First-principles data

When an O atom (bonded to 1 In, 2 Ga and 1 Zn; 3.74 Å from the defect) at an O vacancy holding two H (charge +2; as one H on metal and a hydroxyl; the missing O was bonded to 2 In and 1 Zn; nearest metals In at 1.9 Å, Zn at 2.3 Å, In at 2.6 Å, Ga at 2.9 Å and Ga at 3.3 Å) in amorphous oxide with a metal composition of In:Ga:Zn = 3:2:1 is calculated with LAK on r2SCAN geometries (remark: such values missed their lab check; a learned potential made the glass), the quadrupole coupling C_Q of ¹⁷O is 3.32 MHz.